Simulation summary

Formula & Space group & Case & Theory & Result \\
\hline
CaMgSe2 & R-3m & - & LDA & volume per atom 22 Å³ per atom \\
In2O6SnSr & R3 & - & PBEsol & ε(0) 13 \\
CLaNi2P & Cmcm & at the lattice parameters of LaNi2PN & r²SCAN & average nearest-neighbor distance 2.130 Å; ⟨dNN⟩ (C site, 2-fold coordination) 1.933 Å \\
GaTaO4 & F-43m & - & r²SCAN & effective mass of electrons 0.74 m_0 \\